First-principles data

Task: estimate the r2SCAN+rVV10 result for Mg<sub>2</sub>Cd<sub>3</sub>S<sub>5</sub> in #160 (metal: Mg).
Answer: reduction potential vs. Mg 0.91 V, first-step Mg uptake capacity 294 mAh/g, oxidative decomposition voltage relative to magnesium metal 1.69 V and theoretical Mg capacity of the first oxidation plateau 98 mAh/g